Formula	Case	Method	Remark	Result
hydroxylated anatase TiO$_2$(001) at a terminal OH coverage of 4.7 nm⁻²	C atom (in C7H11NTi; bonded to 3 H and N; one of 2 alike) of the adsorbed product of the step O-H* + O-Ti(C5H5)(NMe2)2* → (O)2Ti(C5H5)(NMe2)* + HNMe2 (earlier: TiCp(NMe2)3 binds at O-H and loses NMe2 as HNMe2), adsorbed at an areal density of 0.78/nm²	r2SCAN ΔSCF on r2SCAN+rVV10 geometries	its lab check passed, but had no case like this; the real surface's full reconstruction is left out; the product may have lower forms	core-level C 1s binding energy (from the vacuum level of the adsorbate-free surface, calibrated to one measured line) 290.61 eV
bare TiN(100) surface	C atom (bonded to 2 H and 2 F) of intact adsorbed CH2F2, adsorbed at an areal density of 0.86/nm²	r2SCAN ΔSCF on r2SCAN+rVV10 geometries	its lab check passed, but had no case like this; the hole is probably overscreened in this small cell	core-level C 1s binding energy (from the Fermi level, calibrated to one measured line) 290.96 eV